First-principles data

compound	space group	system	method	remark	result	observed
InGaAl2N4	R3m	-	DFT (LDA)	-	theoretical minimum direct band gap 1.151 eV	-
YScO4	Cm	-	DFT-PBEsol	-	theoretical minimum direct band gap 3.590 eV	-
Mg2GeO4	P-3m1	on the lattice of Mg2SiO4	v2-sregTM	-	theoretical minimum direct band gap 4.176 eV	Mg2GeO4 (spinel, Fd-3m): optical gap = 5.1 eV (film, spectroscopic ellipsometry)
GaB2NP2	P3m1	on the lattice of GaB2NAs2	hybrid DFT (HSE06)	-	theoretical minimum direct band gap 1.498 eV	-
K2SrSiO4	I-42m	-	hybrid DFT (HSE06)	-	theoretical minimum direct band gap 5.099 eV	-
B2NP	P-4m2	biaxial ε∥ = +3%, (110) plane	evGW0@r2SCAN	-	theoretical minimum direct band gap 2.402 eV	-
Zn4SSe2Te	I-42m	-	hybrid DFT (HSE06)	-	theoretical minimum direct band gap 2.338 eV; harmonic average of the effective mass of holes over crystal directions 0.358 m_0	-
Zn2HgSe2Te	Cm	under +2.25% shear between [100] and [010]	hybrid DFT (HSE06)	-	theoretical minimum direct band gap 0.271 eV; E_strain 1.448 meV atom⁻¹; shear component of the stress tensor 0.681 GPa	-
HfZrS4	P-3m1	+2.25% biaxial strain in the (0001) plane, other dimensions held	r2SCAN+D3(BJ)	-	theoretical minimum direct band gap 1.726 eV	-
Ga2BiSbSe4Te2	Cm	lattice fixed to that of In2BiSbSe4Te2	evGW0@PBEsol	doubtful: the gap is so narrow that the bands may be crossed or inverted	theoretical minimum direct band gap 0.235 eV	-
PbCdSnS3	P3m1	-	hybrid DFT (HSE06)	-	theoretical minimum direct band gap 0.936 eV	-
ordered Sc0.75Al0.25N	Cmmm	-	M05-2X	-	theoretical minimum direct band gap 4.173 eV	-
HfZrPtS6	P3m1	-	rVV10	-	theoretical minimum direct band gap 1.182 eV	-
AlB4N5	Imm2	-	TASK	-	theoretical minimum direct band gap 4.489 eV	-
SrMg2N2	P-3m1	-1.5% uniaxial strain along [1-100]	AM05	-	theoretical minimum direct band gap 1.806 eV	-
WMo2S2Se4	Cm	-	B3LYP	-	theoretical minimum direct band gap 2.281 eV	-
K3H2F	Immm	at 3 GPa	DD-PBE0	-	theoretical minimum direct band gap 7.299 eV	-
Ga3AlP3N	R3m	-	vdW-DF-cx	doubtful: the gap is so narrow that the bands may be crossed or inverted	theoretical minimum direct band gap 0.081 eV	-
stannite-type Cu2HgSiTe4	-	biaxial ε∥ = +2%, (110) plane	hybrid DFT (HSE06)	-	theoretical minimum direct band gap 0.708 eV; E_strain 6.617 meV atom⁻¹; mean biaxial stress (tension positive) 1.849 GPa	-
Cs2BaCd2Se4	C2/m	+3.6% uniaxial strain parallel to [100]	rev-vdW-DF2	-	theoretical minimum direct band gap 1.277 eV	-
HgZn4SeTe4	Cm	+1.5% biaxial strain in the (001) plane, other dimensions held	DSH	-	theoretical minimum direct band gap 1.537 eV	-
ordered Mg0.5Hg0.5S	R3m	at 4 GPa	GLLB-SC	-	theoretical minimum direct band gap 1.987 eV	-
NaSrSb	F-43m	-	hybrid DFT (HSE06)	-	theoretical minimum direct band gap 2.229 eV	-
Ga2Te3	I41md	-	HISS	-	theoretical minimum direct band gap 2.087 eV	-